When Zr on Ti's site in tetragonal SrTiO3 [I4/mcm] (charge 0) is calculated with r2SCAN (remark: such values missed their lab check, which had only other elements), the mean initial-state Sr 3d binding energy shift of 8 atoms at 3.4 Å from the defect centre, relative to the pristine crystal is 0.05 eV, the Ti 2p binding energy shift relative to defect-free bulk in the initial-state approximation (single atom 3.9 Å from the defect centre) is -0.03 eV and the Ti 2p binding energy shift relative to defect-free bulk in the initial-state approximation (single atom 4.0 Å from the defect centre) is -0.05 eV.